We ran PBE on wurtzite InAs (+3% (0001) biaxial strain) and found that its strain energy is 15.58 meV per atom and its mean biaxial stress (tension positive) is 2.873 GPa.
We ran LDA on Ge1 Mo1 Si1 in I4mm (ε_biax = +3% in the (001) plane, all other strains zero) and found that its Fermi-surface average of v_F is 3.831 10⁵ m/s.
When Nb2 O8 Ru1 V1 in Immm is calculated with PBEsol (remark: doubtful), the magnetic moment per atom is 0.04 μB per atom.
When RbTl7Mn2O6 in C2/m is calculated with PBE+U, the unit-cell edge length a is 11.24 Å, the lattice parameter b is 5.093 Å, the c is 12.71 Å and the angle β between the conventional lattice vectors a and c is 100.8 degrees.
We ran PBEsol on TiO2-II in Pbcn and found that its m_e* is 1.94 m_e. As measured, TiO2 (anatase, I41/amd) has an electron mass of 1 m_e (approximate).
When Mo2 S1 Se3 in P3m1 is calculated with r²SCAN+rVV10, the calculated band gap is 0.76 eV.
We ran LDA on bcc W and found that its electronic DOS in a window of about ±0.2 eV centered on the Fermi energy is 0.455 states/eV per atom, its Fermi-surface average of v_F is 8.516 10⁵ m/s, its polycrystalline shear modulus in the Voigt-Reuss-Hill approximation is 156.7 GPa, its Hill Young's modulus E_H is 408.3 GPa, its C11 is 578.9 GPa and its C12 is 228.6 GPa. Experiment gives it a shear modulus of 152 GPa (bcc), a Young's modulus of 411 GPa (fiber), a C11 of 501 GPa (cubic, single crystal, 293 K) and a C12 of 204.53 GPa (bcc, single crystal, 300 K, adiabatic).
We ran PBEsol on SnSi7 in Pmm2 and found that its calculated smallest direct gap is 0.315 eV.
When 2H-CuScO2 in P63/mmc (-3% biaxial strain in the (0001) plane) is calculated with PBE, the strain energy is 17.81 meV per atom and the mean biaxial stress (tension positive) is -7.296 GPa.
When Ag9 In2 Sb1 in P2/m is calculated with PBEsol, the ⟨d_NN⟩ (Sb site, 12-fold coordination) is 2.968 Å.
We ran SCAN on V2CoNiSi2 in R3m and found that its electronic DOS in a window of about ±0.2 eV centered on the Fermi energy is 0.727 states/eV per atom, its spin polarization near E_F is 90.64 % and its largest local spin magnetic moment μ_spin is 0.906 Bohr magnetons.
We ran PBE on Ga4 S3 Se1 in Pm (remark: doubtful) and found that its m_e* is 0.38 m_e.